Simulation summary

Compound & Space group & Theory & Remark & Calculated binding energy of the exciton that the optical gap counts [eV] \\
\hline
CrLa₃N₅ & I4/mcm & the Wannier-Mott model (on r²SCAN's masses and permittivity) & by the Wannier-Mott model & 0.07 \\
NaRb₅Se₃ & Amm2 & the Wannier-Mott model (on r²SCAN's masses and permittivity) & - & 0.24 \\
La₂O₂Se & P3̄m1 & G0W0 with the Bethe-Salpeter equation (from r²SCAN) & - & 0.31 \\
LiSrP & P63/mmc & the Wannier-Mott model (on r²SCAN's masses and permittivity) & - & 0.05 \\
Mg₂NaPBr₂ & P3̄m1 & the Wannier-Mott model (on r²SCAN's masses and permittivity) & by the Wannier-Mott model & 0.15 \\